Calculated properties

* (10-10) surface of AlN with one OH group bonded to each outermost aluminum and one hydrogen atom to each outermost nitrogen, band of the symmetric N-C stretch of CH3 bonded to N (mixed with the rock of CH3 bonded to N; 3 modes per cell) at the reacting site after the step O-H* + Hf(NMe2)4 → O-Hf(NMe2)3* + HNMe2, cell area 0.9 nm²: r²SCAN+rVV10 (remark: the product may have lower forms) average length of the bonds undergoing the stretching vibration 1.448 Å
* Nb_Hf near the a-HfO₂/a-SiO₂ interface, z = 0.2 Å into a-HfO₂ (z = 0 at interface 2), bonding neighbors: 7 O: TASK (remark: one site in one model; the glass itself may hold the carrier; includes a wider rearrangement of the stack; not converged with the cell's size; the same calculation in HSE06 missed its lab check) trap energy E_T − E_V for the -3/-4 transition, with respect to the a-HfO₂ valence band 5.10 eV
* gas-phase ligand exchange Pt(MeCp)(CH3)3 + Al(C2H5)3 → Pt(C2H5)(MeCp)(CH3)2 + Al(C2H5)2(CH3): ωB97X-D3(BJ) reaction entropy change ΔS at 298 K and a pressure of 1 bar 2.8 J/(mol K), ΔZPE_rxn 0.4 kJ/mol
* SnS-type Janus monolayer SnSiSe₂ having Si–Se atoms on the top face and Sn–Se atoms on the bottom face, with the polar displacement turned along the zigzag axis, on the polar form's lattice: PBEsol (remark: not checked against measurements; the gap closes away from the polar form, so it's sensitive to the k-mesh) energy measured from that of the polar phase 104.14 meV per 4-atom cell
* orthorhombic Hf0.5Zr0.5O2(100) on amorphous SiO2, O atom (bonded to 2 Si at 1.69 to 1.74 Å, 1 Hf at 2.58 Å and 1 Zr at 2.61 Å; 3.3 Å from the defect's centre; 0.3 Å into the amorphous SiO2 from the interface) at an O vacancy with added Cl (charge +3; 0.5 Å into the amorphous SiO2 from the interface) in a stack: r²SCAN ΔSCF on HSE06 geometries (remark: atoms' shifts narrowly missed their lab check; one small model of the interface; the alloy is an ordered stand-in) O 1s chemical shift relative to the same atom in the absence of the defect 0.58 eV
* the gas-phase dissociation OsOCl4 → OsCl4 + O: CCSD(T)//ωB97X-D3(BJ) (remark: not checked against measurements; some of this molecule's thresholds have a large triples correction; a ground state's spin is unsure) bond dissociation energy at 0 K 4.80 eV
* the aqueous equilibrium [Mn(C3H2O4)(H2O)4] + C3H2O4²⁻ ⇌ [Mn(C3H2O4)2(H2O)2]²⁻ + 2 H2O, ligand, in any protonation state: malonate: LC-ωPBE-D3(BJ)/SMD//B3LYP-D4 with no outer waters (remark: the same calculation in ωB97M-V/SMD missed its lab check; the method's mean absolute error on like measurements is 10.4 log units) log10 of the stability constant at 25 °C 9.4
* amorphous InGaZnO₄ generated with a cooling rate of 3 K/ps, H atom (neighbours Ga at 1.68 Å (which has 4 O), Ga at 1.93 Å (3 O); nearest O at 2.58 and 2.60 Å) at an O vacancy holding one H (charge 0; as H on metal; the missing O was bonded to 3 Ga; nearest metals Ga at 1.7 Å, Ga at 1.9 Å, Ga at 2.2 Å, Ga at 3.0 Å and Zn at 3.4 Å): HSE06 on r²SCAN geometries (remark: not checked against measurements; a learned potential made the glass; this form is never the stable one in HSE06) A_iso(¹H) 156 MHz, smallest-magnitude principal value of the ¹H hyperfine tensor 146 MHz, intermediate-magnitude principal value of the ¹H hyperfine tensor 147 MHz, ¹H A-tensor principal value (largest by absolute value) 175 MHz